DFT results

GGA-PBEsol predicts that the band of the O-H stretch of OH bonded to Hf and Si (one mode per cell) at the reacting site before the step Hf-O-H* + ZnEt2 → Hf-O-ZnEt* + C2H6 (earlier: HfCl4 binds at O-H and loses Cl as HCl, then H2O replaces the grafted group's Cl with OH, releasing HCl (three times)) on α-cristobalite SiO2(101) with 4.9 single silanols per nm² (1.6 nm² cell) (remark: not checked against measurements; rough, from few k-points) has an in-plane IR intensity per cell (x + y) of 170 km/mol.
rev-vdW-DF2 gives the band of the bend of OH bonded to Si (mixed with the Si-O stretch of OH bonded to Si; motion of the slab's own bonds; one mode per cell) at the reacting site after the step O-H* + HfCl4 → O-HfCl3* + HCl on fully passivated Si(100)-2×1 with one OH on each dimer atom along one side of the row and one H on each along the other (1.2 nm² cell) (remark: not checked against measurements; the product may have lower forms) a per-cell infrared absorption intensity for light polarized normal to the surface of 4.0 km/mol.
r2SCAN+rVV10 predicts that the band of the symmetric N-H stretch of hydrogen-bonded NH2 bonded to Si (mixed with the antisymmetric N-H stretch of weakly hydrogen-bonded NH2 bonded to Si; one mode per cell) at the reacting site before the step N-H* + SiMe3(NMe2) → N-SiMe3* + HNMe2 on amorphous Si3N4 surface terminated with 4.3 NH2 and 4.3 NH groups per nm² (1.2 nm² cell) (remark: not checked against measurements; one small patch, and a learned potential made the glass) has a per-cell infrared absorption intensity for light polarized normal to the surface of 0.2 km/mol.
r2SCAN+rVV10 predicts that the band of the torsion of OH bonded to Ga (one mode per cell) at the reacting site before the step O-H* + WF6 → O-WF5* + HF on a-InGaZnO4 surface at a coverage of 6.9 OH/nm² (1.2 nm² cell) (remark: not checked against measurements; one small patch, and a learned potential made the glass) has a per-cell infrared absorption intensity for light polarized normal to the surface of 17 km/mol.
r2SCAN+rVV10 predicts that the band of the bend of NH bonded to two Mo and N (the lower in wavenumber of 2 such; one mode per cell) at the reacting site after the step N2H4 → NHNH2* + H* (N2H4 dissociates at a bond to H) on Mo(110) with no preadsorbed species (1.1 nm² cell) (remark: not checked against measurements; the product may have lower forms) has a per-cell infrared absorption intensity for light polarized normal to the surface of 0.2 km/mol.
GGA-PBEsol predicts that the band of the bend of NH bonded to three Hf (mixed with the twist of NH2 bonded to two Hf; bend of OH bonded to three Hf; the lower in wavenumber of 2 such; 2 modes per cell) at the reacting site after the step N-H* + HfCl4 → N-HfCl3* + HCl on aminated monoclinic HfO2(001), with 3.8 bridging NH2 and 3.8 bridging OH per nm² (1.1 nm² cell) (remark: not checked against measurements; the product may have lower forms; rough, from few k-points) has an in-plane IR intensity per cell (x + y) of 490 km/mol.